compound  space group  case  functional  remark  change in formation energy at +2% biaxial strain in the (001) plane (charge 0) [meV]
alpha-quartz SiO2  P3221  Mg on Si's site next to N on O's site, in its lowest form at each charge  HSE06  the supercell may bias an open shell's anisotropy; it may have changed its form; not checked against measurements  318
anatase (TiO2)  -  aluminum–yttrium complex (AlTi–YTi), lowest-energy configuration for each charge state  HSE06  it may have changed its form; not checked against measurements  -233
alpha-Al2O3  -  fluorine–zirconium complex (FO–ZrAl), lowest-energy configuration for each charge state  HSE06  the spin is unsure; a charge isn't stable at this strain; not checked against measurements  -597